Compound, Symmetry, System, Method, Remark, Result
SrY2O4, Cmcm, "(001) surface, ending in SrO over O, from the bulk band edges", DFT-HSE06, -, E_vac − E_CBM 0.75 eV
GaMnLa3S7, "P63, #173", "(10-10)-oriented surface, top layer S, then S and La, from the bulk band edges", DFT-r2SCAN, -, E_vac − E_CBM 3.56 eV
vacancy-ordered double perovskite cesium hexachlorotellurate(IV), -, "(110)-oriented surface, top layer half a layer of Cl, then Cs2TeCl2", r2SCAN+rVV10, -, displacement of surface chlorine atoms away from the middle of the slab -0.03 Å
Pt5Pa, "F-43m, #216", "(111)-oriented surface, top layer 3 Pt, then Pa", DFT-r2SCAN, -, electron work function 5.30 eV
monoclinic gallium sesquioxide, -, Zn(Ga)-Mg(Ga) associate, DFT-HSE06, -, "complex binding energy (isolated defects minus complex) for EF = Ev + Eg/2 -0.43 eV; complex binding energy (isolated defects minus complex) for n-type limit, EF = Ec -0.43 eV; complex binding energy (isolated defects minus complex) for neutral pair from neutral constituents 0.39 eV"
MgBa3O, "Pm-3m, #221", "(110)-oriented surface, top layer half a layer of BaMgO, then 2 Ba", r2SCAN+rVV10, -, scalar surface stress ½ Tr f (positive if tensile) -0.1 N/m
Cu2Al2Se3S, C2, "Al on Cu's site, in the growth that favours it most", r2SCAN with HSE06 band edges, -, "E_f(q = +2, EF = E_VBM) -0.67 eV; E_f(q = 0, EF = E_VBM) 2.63 eV; E_f(q = -1, EF = E_VBM) 5.46 eV; E_f(q = -2, EF = E_VBM) 8.07 eV"
HfO2 (hafnium(IV) oxide), -, "oxygen vacancy diffusion, polar orthorhombic, charge state +2", RPA+ on r2SCAN's orbitals, not checked against measurements, migration barrier for a nearest-neighbor hop of 2.52 Å 0.59 eV
AlAgSiSe4, "I-4, #82", Si(Al) center, r2SCAN+rVV10 with HSE06 band edges, further charges may be stable, luminescence band width at 300 K for capture of a hole by the defect with charge -1 0.41 eV
Bi2O2Se (bismuth oxyselenide), "I4/mmm, #139", "(101)-oriented surface, top layer Bi, then O", DFT-r2SCAN, -, scalar surface stress ½ Tr f (positive if tensile) 0.5 N/m
CuBS2, "I-42d, #122", "(103)-oriented surface, top layer Cu, then S, from the bulk band edges", DFT-r2SCAN, -, ionisation energy 5.34 eV
MgSeO3 (magnesium selenite), "Pnma, #62", "interchange of one O atom and one Se atom, charge: 0", DFT-r2SCAN, "ends as another defect, in which an exchanged atom lies far from the site that it was given", defect formation energy E_form of a closely spaced antisite pair 4.86 eV
InGaZnO4 (indium gallium zinc oxide), "P2/m, #10", "Si(Ga)-N(O) associate, an ordered alloy", PBE0, the host may rearrange around N_O(+2), complex binding energy (isolated defects minus complex) for (N(O)–Si(Ga)) (q = +3) formed from N(O) (q = +2) + Si(Ga) (q = +1) -0.36 eV
HgAg2GeTe2S2, "C2, #5", "H(i) center, in the growth that favours it most", r2SCAN+rVV10 with HSE06 band edges, -, energy of defect formation with the Fermi level at the gap centre 1.01 eV
B1 rubidium fluoride, -, "(110)-oriented surface, top layer RbF, then RbF", DFT-r2SCAN, -, surface energy per unit area 0.39 J/m²
CdHgSeS, "R3m, #160", Pm(Hg) center, r2SCAN+rVV10 with HSE06 band edges, 4f levels left out, charge-state transition level (0/+1) referenced to the VBM 0.69 eV; charge-state transition level (0/+1) under the CBM 0.01 eV